At the r2SCAN with half a core hole level, an O atom (neighbours Ga at 2.00 Å (which has 5 O), In at 2.11 Å (4 O), Zn at 2.14 Å (4 O), In at 2.26 Å (5 O); 2.76 Å from the defect) at an O vacancy (charge +2; the missing O was bonded to 2 In, 1 Ga and 1 Zn; nearest metals Ga at 2.0 Å, Zn at 2.0 Å, In at 2.2 Å, In at 2.7 Å and In at 2.8 Å) in low-density a-InGaZnO4 model with ρ = 5.53 g·cm⁻³ (broadening = 1 eV, energy calibrated to expt. ZnO peak) (remark: not checked against measurements; a learned potential made the glass) shows a peak cross-section of the O K-edge absorption (1st of 4 peaks) of 0.87 Mb, a peak cross-section of the O K-edge absorption (2nd of 4 peaks) of 1.05 Mb, a peak cross-section of the O K-edge absorption (3rd of 4 peaks) of 0.88 Mb and a peak cross-section of the O K-edge absorption (4th of 4 peaks) of 0.57 Mb.